monoclinic CaCdBr₄ in No. 10, -3% uniaxial strain along [001]
functional: PBE+D3(BJ)
volume: 30.1 Å³/atom